Computed values

[ωB97M-V/SMD//B3LYP-D4] first intermediate in the aqueous cleavage of the In-O bond of In(OH)2(H2O)-OSi(OH)3 (a cluster model of a silicate of In) by HF with H3O⁺, 3 further explicit waters, etchant at 1 mol/L, its parts already together, a path on which the metal first binds the new group; at this point: with the bond whole and a new group other than water on the metal: bond order (Wiberg) of the In–O linkage to the departing fragment = 0.41, IAO-derived charge of the indium center = 1.65 e, IAO atomic charge on the departing O atom = -1.04 e, bond order (Wiberg) of the new In–F linkage = 0.46
[ωB97M-V/SMD//B3LYP-D4] the third transition state in the aqueous cleavage of the In-O bond of InCl2(H2O)-OIn(OH)2(H2O) (a cluster model of In2O3) by HF2⁻, 3 further explicit waters, etchant at 1 mol/L, a path on which the metal first binds the new group; at this point: 2 H transfers: bond order (Wiberg) of the In–O linkage to the departing fragment = 0.26, IAO-derived charge of the indium center = 1.36 e, IAO atomic charge on the departing O atom = -0.78 e